compound; symmetry; system; experiment; functional; remark; result
MoGaSi; P3212; -; -; PBE; -; E_form -0.3 eV/atom
L12 Fe3Pt; Pm-3m; -; a = 3.76 Å (cP4); PBE; -; "lattice parameter a 3.738 Å; ρ 11.53 g/cm³; mean NN distance 2.643 Å; shortest nearest-neighbor distance 2.643 Å"
BeSnAs2(11-20) slab; R3m; 4.0 Å thin film; -; LDA; -; computed bandgap 0.8 eV
RbLuOS; R3m; (11-20) surface, 5.5 Å film; -; PBEsol; -; computed minimum direct energy gap 2.089 eV
HfTa2C3; I4/mmm; molybdenum at the hafnium position (Mo_Hf), 1 of 5 replaced; -; WC; doubtful: it includes the strain energy of another functional's geometry; energy of substitution 2.1 eV
Sn3Ge3N8; R-3m; Al substituting for Ge (4-fold site), 1 in 6; -; r2SCAN; doubtful; computed largest gap near E_F 1.027 eV
ordered Si0.5Sn0.5(10-11) slab; R-3m; film thickness: 3.6 Å, termination: H; -; PBE; -; electron affinity 3.5 eV
stishovite (SiO2); P42/mnm; (001) surface, 12.1 Å film; SiO2 (amorphous): ionisation energy 9.4 eV; PBE; -; ionization potential (IP) 6.7 eV
NiIn2; I4/mcm; -; -; PET-OMat-S (machine-learned potential); -; minimum optical phonon frequency ω_min at the Γ point (imaginary modes negative) 64.13 1/cm
MgZnCd2O4; Amm2; -; -; PBEsol; -; "directional harmonic mean hole mass ⟨1/m_h*⟩⁻¹ 0.357 m₀; isotropic shear modulus μ (Hill approximation) 22.66 GPa; E_Hill 63.55 GPa; maximum zone-centre phonon frequency ω_max of the modelled cell 566.6 1/cm; enthalpy of mixing ΔH_mix from the Amm2 end members MgZn3O4 and MgCd3O4 0.370 meV atom⁻¹; Poisson's ratio from the Hill-averaged bulk and shear moduli 0.402"
ordered Ge0.4Si0.6; Cm; boron at the silicon position (B_Si) (next to 1 Ge and 3 Si), 1 of 18 replaced; -; PET-MAD-S 1.6 (machine-learned potential); -; energy of substitution 0.6 eV
In2GaAlP4; P3m1; neutral phosphorus vacancy defect (v_P) (next to 3 Al and 1 In), 32-atom supercell, referenced to the pure elements; -; PET-OMat-S (machine-learned potential); -; formation enthalpy 3.4 eV
BeAlGaO4; P21/m; -; -; LDA; -; E_form -2.8 eV/atom
Ga2Al4PAs5; P3m1; Ge substituting for As (site 5 of 5), 1 in 15; -; LDA; -; energy of substitution 1.8 eV
B2CSe; -; 2D sheet; -; PBEsol; doubtful; ionization potential (IP) 3.5 eV
AgAuY2O4; P-6m2; tin at the yttrium position (Sn_Y), 1 of 8 replaced; -; PBEsol; -; "lattice parameter a 3.496 Å; lattice constant c 12.15 Å; average distance from the dopant site to its 6 nearest neighbors 2.198 Å; relative variation of the volume per atom -0.491 %"